Computed values

At the r2SCAN+rVV10 level, Ti:ZrO2 in the antipolar Pbca phase, 12.5 cation% Ti (clamped to the polar phase's (111) plane at -2% biaxial strain, in its own lowest orientation, one quasi-random Zr28Ti4O64 cell) shows an effective coordination of Ti atoms of 6.4, a mean Ti bond length of 2.028 Å, an effective coordination of Zr atoms of 6.8, a mean Zr bond length of 2.132 Å, an effective coordination of O atoms of 3.4 and a mean O bond length of 2.114 Å.
According to r2SCAN+rVV10, zinc blende Al0.67Sc0.33N co-doped with 8.33% Ca and 8.33% Ti on the cation sites (stress-free, one quasi-random Al24Sc16Ti4Ca4N48 cell) has an effective coordination of Ti atoms of 3.9, a mean Ti bond length of 1.927 Å, an effective coordination of N atoms of 3.6 and a mean N bond length of 1.970 Å.